DFT results

Calculations on the (100) surface plane of goethite (iron(III) oxyhydroxide) (terminated by O over H) with r²SCAN+U yield an energy of occupied surface states above the valence band maximum of 0.19 eV and a mean tensile surface stress (τ_11 + τ_22)/2 of 0.7 N/m.
With r2SCAN, we obtain for Zn2CsHP2O8(110) in Cmce (terminated by O (out of PO) over O, P (out of PO) and O) an energy of occupied surface states above the valence band maximum of 0.42 eV and a mean tensile surface stress (τ_11 + τ_22)/2 of 0.3 N/m.
With r2SCAN, we obtain for the (010) surface plane of CaV2O6 (calcium metavanadate) in C2/m (terminated by CaV2O6 over CaV2O6) an energy of occupied surface states above the valence band maximum of 0.28 eV and a mean tensile surface stress (τ_11 + τ_22)/2 of 0.8 N/m.
With r2SCAN, we obtain for the (130) surface plane of LiO3 (lithium ozonide) in Imm2 (terminated by O over LiO) an energy of occupied surface states above the valence band maximum of 0.23 eV and a mean tensile surface stress (τ_11 + τ_22)/2 of -0.2 N/m.
Calculations on the (100) surface plane of MgZrF6 (magnesium fluorozirconate) in Fm-3m (terminated by half a layer of F over MgZrF4) with r2SCAN yield an energy of occupied surface states above the valence band maximum of 0.26 eV and a mean tensile surface stress (τ_11 + τ_22)/2 of 0.9 N/m.
Calculations on the (10-11) surface of GdCuO2 in P63/mmc (ending in half a plane of Gd over O) with r2SCAN yield an energy of occupied surface states above the valence band maximum of 0.18 eV, an offset of the empty surface band minimum below the bulk CBM of 0.99 eV and a mean tensile surface stress (τ_11 + τ_22)/2 of 0.0 N/m.
With r2SCAN, we obtain for the (100) surface plane of CuNb2O6 (copper(II) niobate) in Pbcn (terminated by half a layer of Cu over O) an energy of occupied surface states above the valence band maximum of 0.31 eV and a mean tensile surface stress (τ_11 + τ_22)/2 of -2.0 N/m.
With r2SCAN, we obtain for the (116) surface of Ca2YW2O8(AsO4) in I41/a (ending in O over O, O and O) an energy of occupied surface states above the valence band maximum of 0.46 eV and a mean tensile surface stress (τ_11 + τ_22)/2 of 1.6 N/m.